crystal	case	theory	remark	bond length O-Hf [Å]	bond length O-Hf (to the adsorbate) [Å]	hydrogen-bond length from H to its acceptor (accepted from O) [Å]
hydroxylated monoclinic HfO2(-111), with 2.3 terminal OH and 2.3 bridging OH per nm²	surface O atom (bonded to Hf, and to Hf of the adsorbate; accepting an H bond from O; level with the adsorbate-free surface's top heavy atom) beside the adsorbed product of the step O-Hf(NMe2)3* + O3 → O-Hf(NMe2)2(NMeCH2-OOOH)* (earlier: Hf(NMe2)4 binds at O-H and loses NMe2 as HNMe2), coverage 0.76 per nm²	r2SCAN+rVV10	the product may have lower forms	2.03	1.94	1.90